Crystal & Theory & Remark & κ_AF(300 K) [W m⁻¹ K⁻¹] & Thermal diffusivity D at T = 300 K [mm²/s] \\
\hline
amorphous ZnSnInOx (Zn:Sn:In = 60:23:17) & r²SCAN+rVV10 & a learned potential made the glass; this method failed its lab check; its conductivities tend to be low & 0.809 & 0.307 \\
amorphous silicon-nitrogen-hydrogen (43 at.% Si, 31 at.% N and 26 at.% H, ρ = 1.986 g/cm³) & r²SCAN+rVV10 & a learned potential made the glass; this method failed its lab check; its conductivities tend to be low & 0.604 & 0.371 \\
amorphous silicon-carbon-nitrogen-hydrogen (13 at.% Si, 43 at.% C, 15 at.% N and 29 at.% H, ρ = 1.940 g/cm³) & r²SCAN+rVV10 & a learned potential made the glass; this method failed its lab check; its conductivities tend to be low & 0.823 & 0.476 \\
amorphous Bi66Nb34 oxide & r²SCAN+rVV10 & a learned potential made the glass; this method failed its lab check; its conductivities tend to be low & 0.560 & 0.272 \\
amorphous Al52Si30Y18 oxynitride with 13% N & r²SCAN+rVV10 & a learned potential made the glass; this method failed its lab check; its conductivities tend to be low & 1.03 & 0.468 \\
amorphous Se0.63As0.15Ge0.12Te0.1 & r²SCAN+rVV10 & a learned potential made the glass; this method failed its lab check; its conductivities tend to be low & 0.134 & 0.106 \\
amorphous In0.74W0.18Zn0.08O1.73 & r²SCAN+rVV10 & a learned potential made the glass; this method failed its lab check; its conductivities tend to be low & 0.712 & 0.296 \\
amorphous Si0.75Zr0.17B0.08O1.96 & r²SCAN+rVV10 & a learned potential made the glass; the cells have voids; this method failed its lab check; its conductivities tend to be low & 0.745 & 0.430 \\
amorphous Al0.47Si0.29P0.15Li0.09O1.7 & r²SCAN+rVV10 & a learned potential made the glass; this method failed its lab check; its conductivities tend to be low & 0.959 & 0.470 \\
amorphous Ga0.32Si0.28W0.2Zn0.2O1.84 & r²SCAN+rVV10 & a learned potential made the glass; this method failed its lab check; its conductivities tend to be low & 0.578 & 0.276 \\
amorphous Si69Zr16Al15 oxide & r²SCAN+rVV10 & a learned potential made the glass; this method failed its lab check; its conductivities tend to be low & 0.862 & 0.459 \\
amorphous Si92La8 oxynitride with 65% N & r²SCAN+rVV10 & a learned potential made the glass; this method failed its lab check; its conductivities tend to be low & 1.09 & 0.548 \\
amorphous Si87Al13 oxide & r²SCAN+rVV10 & a learned potential made the glass; the cells have voids; this method failed its lab check; its conductivities tend to be low & 0.934 & 0.551 \\
amorphous Zn74Ga26 oxide & r²SCAN+rVV10 & a learned potential made the glass; this method failed its lab check; its conductivities tend to be low & 0.781 & 0.291 \\
amorphous Hf52Zr24Ta15Al9 oxide & r²SCAN+rVV10 & a learned potential made the glass; this method failed its lab check; its conductivities tend to be low & 0.862 & 0.343 \\
amorphous Al74Sr15Zr11 oxide & r²SCAN+rVV10 & a learned potential made the glass; this method failed its lab check; its conductivities tend to be low & 1.03 & 0.455 \\
non-crystalline (In2O3)0.22(ZnO)0.439(GeO2)0.341 & r²SCAN+rVV10 & a learned potential made the glass; this method failed its lab check; its conductivities tend to be low & 0.721 & 0.287 \\
amorphous Hf74Al17Si9 oxide & r²SCAN+rVV10 & a learned potential made the glass; this method failed its lab check; its conductivities tend to be low & 0.813 & 0.326 \\
amorphous Al0.85Y0.15Ox & r²SCAN+rVV10 & a learned potential made the glass; this method failed its lab check; its conductivities tend to be low & 1.29 & 0.530 \\
amorphous carbon-hydrogen (51 at.% C and 49 at.% H, ρ = 1.626 g/cm³) & r²SCAN+rVV10 & a learned potential made the glass; this method failed its lab check; its conductivities tend to be low & 0.826 & 0.453 \\
amorphous Nb0.71La0.29O2.21 & r²SCAN+rVV10 & a learned potential made the glass; this method failed its lab check; its conductivities tend to be low & 0.745 & 0.335 \\
amorphous As0.45Se0.35S0.2 & r²SCAN+rVV10 & a learned potential made the glass; this method failed its lab check; its conductivities tend to be low & 0.152 & 0.110 \\
amorphous Si0.9Ba0.1O1.9 & r²SCAN+rVV10 & a learned potential made the glass; this method failed its lab check; its conductivities tend to be low & 0.850 & 0.502 \\
amorphous InGaZnOx (In:Ga:Zn = 40:33:27) & r²SCAN+rVV10 & a learned potential made the glass; this method failed its lab check; its conductivities tend to be low & 0.765 & 0.300 \\
amorphous Si0.8P0.2O2.1 & r²SCAN+rVV10 & a learned potential made the glass; this method failed its lab check; its conductivities tend to be low & 0.863 & 0.513 \\
amorphous C48B42Si10 at 2.847 g/cm³ & r²SCAN+rVV10 & a learned potential made the glass; the glass is under strong stress; this method failed its lab check; its conductivities tend to be low & 1.75 & 0.719 \\
amorphous silicon calcium oxynitride (Ca/(Si+Ca) = 0.32, N/(N+O) = 0.18) & r²SCAN+rVV10 & a learned potential made the glass; this method failed its lab check; its conductivities tend to be low & 0.871 & 0.441 \\
amorphous Ge0.4Te0.39As0.21 & r²SCAN+rVV10 & a learned potential made the glass; this method failed its lab check; its conductivities tend to be low & 0.166 & 0.122 \\
amorphous Se0.53Sb0.33Ge0.14 & r²SCAN+rVV10 & a learned potential made the glass; this method failed its lab check; its conductivities tend to be low & 0.159 & 0.121 \\
amorphous Al0.5Si0.5O1.75 & r²SCAN+rVV10 & a learned potential made the glass; this method failed its lab check; its conductivities tend to be low & 1.02 & 0.520 \\
amorphous Hf0.36Nb0.29Y0.29Si0.06O2 & r²SCAN+rVV10 & a learned potential made the glass; this method failed its lab check; its conductivities tend to be low & 0.819 & 0.337 \\
amorphous La58Hf42 oxide & r²SCAN+rVV10 & a learned potential made the glass; this method failed its lab check; its conductivities tend to be low & 0.742 & 0.332 \\